Calculated properties

Fr$_2$MnI$_5$Cl (I4mm) was studied in LAK (remark: doubtful: it includes the strain energy of another functional's geometry), where its formation energy referenced to the Fm$\bar{3}$m phases of Fr$_2$MnCl$_6$ and Fr$_2$MnI$_6$ equals 7.901 meV atom⁻¹. Fr$_2$MnI$_2$Cl$_4$ (I4/mmm) was studied in LAK (remark: doubtful: it includes the strain energy of another functional's geometry), where its formation energy referenced to the Fm$\bar{3}$m phases of Fr$_2$MnCl$_6$ and Fr$_2$MnI$_6$ equals -9.094 meV atom⁻¹.